Calculated properties

Yb2Pb(0001) [P63/mmc, No. 194] (terminated by YbPb over Yb) was studied in r²SCAN, where its work function equals 3.37 eV. Within r²SCAN, ScMgAu2Zn2(10-11) [P-3m1, No. 164] (terminated by a half layer of Sc over Zn) is found to have a work function of 3.65 eV. Y3GaN(100) [Pm-3m, No. 221] (terminated by Y2N over YGa) was studied in r²SCAN, where its work function equals 3.19 eV. Within r²SCAN, Hf3B4(101) [Immm, No. 71] (terminated by a half layer of B over Hf) is found to have a work function of 3.95 eV. A (110) slab of Mg5Ga2 (pentamagnesium digallide) [Ibam, No. 72] (terminated by Mg over Ga) was studied in r²SCAN, where its work function equals 3.76 eV. Within r²SCAN, half-Heusler YNiBi(100) (terminated by a half layer of Ni over YBi) is found to have a work function of 3.40 eV. Cu2As(101) [P4/nmm, No. 129] (terminated by Cu over Cu and As) was studied in r²SCAN, where its work function equals 4.58 eV. Within r²SCAN, the (001) surface of Ca2PdCu [P21/m] (ending in Ca over Cu) is found to have a work function of 2.42 eV. CaCu2Si2(101) [I4/mmm, No. 139] (terminated by Ca over Cu) was studied in r²SCAN, where its work function equals 2.07 eV. double perovskite LiBa2OsO6(100) (terminated by O over 2 Ba) was studied in r²SCAN, where its work function equals 3.13 eV. Within r²SCAN, ZrZn(111) [Pm-3m, No. 221] (terminated by a half layer of Zn over Zr) is found to have a work function of 3.90 eV. Nb2CrB2(100) [P4/mbm, No. 127] (terminated by B over Nb) was studied in r²SCAN, where its work function equals 4.05 eV.